According to r2SCAN+rVV10 with HSE06 band edges, TiN(110)/single-layer SnS (remark: the sheet didn't stay whole; this method failed a lab check: a barrier's change between two contacts, against spectra) has an n-type Schottky barrier height of 1.25 eV and a p-type Schottky barrier height of 0.889 eV.

According to r2SCAN+rVV10 with HSE06 band edges, Fm-3m LaS(100) on C2/c Ba2ZnO3(001) (remark: this method failed a lab check: a barrier's change between two metals on one substrate) has an n-type Schottky barrier height of 0.357 eV and a p-type Schottky barrier height of 4.11 eV.

At the r2SCAN+rVV10 with HSE06 band edges level, I4/mcm Ta2B(001) on Pnma LaYO3(100) (remark: this method failed a lab check: a barrier's change between two metals on one substrate) shows an n-type Schottky barrier height of 2.20 eV and a p-type Schottky barrier height of 4.15 eV.

According to r2SCAN with HSE06 band edges, TiSi on CdZnTe2(001) (remark: this method failed a lab check: a barrier's change between two contacts on one III–V crystal; this method failed a lab check: a barrier's change between two nitrides or other such compounds on Si or Ge) has an n-type Schottky barrier height of 0.806 eV and a p-type Schottky barrier height of 0.671 eV.